Computed values

At the PBEsol on HSE06 geometries level, a Ru interstitial (Ru_i) in alpha-aluminum oxide (charge 0, spin 1, about S6 symmetry, nucleus: Ru with 2 Al at 2.20 Å and 6 O at 2.22 Å, part of the defect and with the most spin) (remark: transition-metal guests' couplings missed their lab check; the ground state is unsure; the orbital term is left out, and may be large) shows a ¹⁰¹Ru isotropic hyperfine constant of 74.1 MHz and an axial HFC constant b for Ru-101 (A_parallel = a + 2b) of 5.33 MHz.
According to HSE06, Ru on Ge's site in rutile GeO2 in P42/mnm (charge 0, spin 1, about D2h symmetry, nucleus: Ru with 6 O at 1.95 Å, part of the defect and with the most spin) (remark: transition-metal guests' couplings missed their lab check; the orbital term is left out, and may be large) has a ¹⁰¹Ru isotropic hyperfine constant of 79.1 MHz and an axial HFC constant b for Ru-101 (A_parallel = a + 2b) of -18.9 MHz.